1. 3R-AgInO2, -3% (11-20) biaxial strain, out-of-plane dimension fixed: GGA-PBEsol energy difference ΔE with respect to the unstrained lattice 31.11 meV/atom, average in-plane normal stress (+ tensile, − compressive) -11.82 GPa
2. NiAg8 (I4/mmm), +2.25% shear strain between [001] and [100]: EAM (force field) energy difference ΔE with respect to the unstrained lattice 1.388 meV/atom, shear stress 1.193 GPa
3. ordered Zr0.5Ti0.5S2 (P2/m), +3% (100) biaxial strain, out-of-plane dimension fixed: LDA energy difference ΔE with respect to the unstrained lattice 16.79 meV/atom, average in-plane normal stress (+ tensile, − compressive) 4.859 GPa
4. RbAuF6 (R-3), -0.5% biaxial strain parallel to (0001): GGA-PBEsol energy difference ΔE with respect to the unstrained lattice 0.423 meV/atom, average in-plane normal stress (+ tensile, − compressive) -0.185 GPa
5. TaCo6Cu (P4/mmm), +3% [001] uniaxial strain, lateral dimensions fixed: GGA-PBEsol (remark: doubtful) energy difference ΔE with respect to the unstrained lattice 9.371 meV/atom
6. 36H-SiC, shear strain of +2.25% between the [0001] and [11-20] directions: PET-MAD-S 1.6+D3(BJ) (machine-learned potential) energy difference ΔE with respect to the unstrained lattice 2.346 meV/atom, shear stress 3.322 GPa
7. Mg5NiIn (P4/mmm), +0.75% biaxial strain parallel to (001): r²SCAN (remark: doubtful) energy difference ΔE with respect to the unstrained lattice 0.374 meV/atom
8. HfRuGe (Pnma), -1% biaxial strain in the (100) plane: SevenNet-l3i5 (machine-learned potential) energy difference ΔE with respect to the unstrained lattice 1.776 meV/atom, average in-plane normal stress (+ tensile, − compressive) -1.667 GPa
9. ordered Hf0.5Ti1.5CN (Pmmm), +1% (001) biaxial strain, out-of-plane dimension fixed: GFN1-xTB (tight binding) energy difference ΔE with respect to the unstrained lattice 3.712 meV/atom, average in-plane normal stress (+ tensile, − compressive) 5.000 GPa
10. Ti4InPbN2 (P-6m2), -3.6% biaxial strain parallel to (0001): MACE-MPA-0 (machine-learned potential) energy difference ΔE with respect to the unstrained lattice 36.32 meV/atom, average in-plane normal stress (+ tensile, − compressive) -11.36 GPa
11. Y3PdNiCuSi3 (P-6), +1.2% biaxial strain in the (0001) plane: CHGNet 0.3.0 (machine-learned potential) energy difference ΔE with respect to the unstrained lattice 1.130 meV/atom, average in-plane normal stress (+ tensile, − compressive) 0.686 GPa
12. ZrCoZn5 (P4/mmm), -1.6% biaxial strain parallel to (001): MACE-MPA-0 (machine-learned potential) energy difference ΔE with respect to the unstrained lattice 2.751 meV/atom, average in-plane normal stress (+ tensile, − compressive) -1.738 GPa
13. TiMo3N4 (P2/m), +3% biaxial strain parallel to (001): PET-MAD-S 1.6 (machine-learned potential) energy difference ΔE with respect to the unstrained lattice 22.90 meV/atom, average in-plane normal stress (+ tensile, − compressive) 11.89 GPa
14. Fe2Ni (P-3m1), -1% biaxial strain in the (11-20) plane: PET-OMat-S (machine-learned potential) energy difference ΔE with respect to the unstrained lattice 2.307 meV/atom, average in-plane normal stress (+ tensile, − compressive) -3.328 GPa
15. LaLuO3 (P3m1), -1.6% biaxial strain in the (11-20) plane: PET-OMat-S (machine-learned potential) energy difference ΔE with respect to the unstrained lattice 3.307 meV/atom, average in-plane normal stress (+ tensile, − compressive) -2.292 GPa
16. ordered In0.25Al0.75Sb0.75As0.25 (P3m1), +2% biaxial strain parallel to (11-20): PET-MAD-S 1.6 (machine-learned potential) energy difference ΔE with respect to the unstrained lattice 7.350 meV/atom, average in-plane normal stress (+ tensile, − compressive) 2.007 GPa
17. TaW7 (C2/m), +0.8% [100] uniaxial strain: EAM (force field) energy difference ΔE with respect to the unstrained lattice 1.174 meV/atom, axial stress under uniaxial loading (tensile positive) 2.918 GPa
18. C2H8FN4O4P (Cc), -0.5% uniaxial strain along [001]: rVV10 energy difference ΔE with respect to the unstrained lattice 0.003 meV/atom, axial stress under uniaxial loading (tensile positive) -0.108 GPa
19. Xe (Im-3m), shear strain of +3.6% between the [001] and [110] directions: LDA energy difference ΔE with respect to the unstrained lattice 1.264 meV/atom, shear stress 0.224 GPa
20. MgHg2S3 (Cc), -2.4% [010] uniaxial strain: r²SCAN energy difference ΔE with respect to the unstrained lattice 2.230 meV/atom, axial stress under uniaxial loading (tensile positive) -1.165 GPa
21. LiBa4Bi3O12 (Im-3m), +2% [111] uniaxial strain: GGA-PBEsol energy difference ΔE with respect to the unstrained lattice 2.405 meV/atom, axial stress under uniaxial loading (tensile positive) 2.569 GPa
22. HfScIr2 (P4_2/mmc), +2.4% [100] uniaxial strain: HSE (remark: doubtful) energy difference ΔE with respect to the unstrained lattice -13.35 meV/atom
23. Ti2PtNiSi2 (R3m), +2.4% [11-20] uniaxial strain: PET-OMat-S+D3(BJ) (machine-learned potential) energy difference ΔE with respect to the unstrained lattice 5.762 meV/atom, axial stress under uniaxial loading (tensile positive) 5.162 GPa
24. TaNb2Co8Al (R3m), +1% uniaxial strain along [0001], other dimensions held: MACE-MPA-0 (machine-learned potential) energy difference ΔE with respect to the unstrained lattice 1.189 meV/atom, axial stress under uniaxial loading (tensile positive) 3.000 GPa